{"formula": "GeS", "sg": "P2₁3", "case": "nitrogen incorporated on the sulfur sublattice (N(S))", "xc": "the study of a defect (r2SCAN+rVV10, against HSE06's band edges, with one trapped carrier's self-interaction removed)", "defect formation energy (DFE) with E_F at the center of the band gap, under defect-favoring growth conditions [eV]": 1.57}
{"formula": "GaRhO3", "sg": "P63/mmc", "case": "Zn on Ga's site", "xc": "the study of a defect (r2SCAN, against HSE06's band edges)", "defect formation energy (DFE) with E_F at the center of the band gap, under defect-favoring growth conditions [eV]": 0.29}